DFT results

amorphous Ga-Zn oxide (Ga:Zn = 1:1), O atom (neighbours Ga at 1.86 Å (which has 4 O), Ga at 1.91 Å (4 O), Zn at 1.97 Å (3 O); 2.43 Å from the defect) at an O vacancy (charge +1; the missing O was bonded to 1 Ga and 3 Zn; nearest metals Zn at 1.9 Å, Zn at 1.9 Å, Ga at 2.0 Å, Zn at 2.1 Å and Zn at 3.7 Å) / HSE06 on r²SCAN geometries (remark: a learned potential made the glass; this form is never the stable one in HSE06) / integrated s spin density within the atom's PAW sphere: 0.010 electrons / n_p↑ − n_p↓ within the atomic PAW sphere: 0.045 electrons
Cl2Cu4La5O4P4 (I4/mmm, #139), r2SCAN structure / r²SCAN+SOC / average Fermi velocity: 4.62 ×10⁵ m/s
molybdenum (Mo) (Im-3m, #229), under a constant hydrostatic pressure of 4 GPa, in shear on (112) along [-1-11], other stresses relaxed, stress and strain counted from the hydrostatic state / PBEsol (remark: not checked against measurements) / ideal shear strength τ_max (first peak of true stress vs. strain): 17.0 GPa / engineering shear strain at peak shear stress: 17.5 %
the gas-phase reaction Se(iPr)Cl → SeCl + iPr / PBE0-D3(BJ) / enthalpy of bond dissociation at 298 K: 243.6 kJ mol⁻¹ / reaction entropy at 298 K and 1 bar: 177 J/(mol K)